Calculated properties

According to LAK, HfZr3 (space group P-6m2) has a density of states N(E) averaged over approximately EF ± 0.4 eV of 0.780 states/eV per atom.
At the r²SCAN+rVV10 level, InGaAsSb (space group R3m) shows a density of states N(E) averaged over approximately EF ± 0.4 eV of 0.073 states/eV per atom.